Computed values

At the DFT-PBEsol level, Si4CGe3 in Pmm2, No. 25 shows an atomic volume of 18.1 Å³ per atom.
At the DFT-PBEsol level, HfTi3Pd2 in P4mm, No. 99 shows a K0 of 153 GPa.
At the DFT-PBEsol level, Rh4Ni in C2/m, No. 12 shows a calculated Eg of 0.00 eV.
At the DFT-PBEsol level, Co12Cu3Pd in P-6m2, No. 187 shows a total magnetic moment per atom of 1.17 μB per atom.
According to DFT (r2SCAN), a (100)-oriented AgSn5 surface in Cmmm, No. 65 (slab thickness = 5.0 Å) has an average nearest-neighbor distance of 2.912 angstrom, a slab thickness between the outermost nuclei of 3.319 angstrom and a minimum distance between any two atoms of 2.857 angstrom.
According to PET-OMat-S (machine-learned potential), Fe8Sn in I4/mmm, No. 139 has an atomic volume of 12.1 Å³ per atom.
According to vdW-DF3-opt2, Cd2Zn2Se3Te in R3m, No. 160 has a calculated minimum direct band gap of 0.246 eV.
At the hybrid DFT (HSE06) level, Pb substituting for Pd in TaPd2 in Immm (1 in 18) shows a ΔE_sub of 1.58 eV.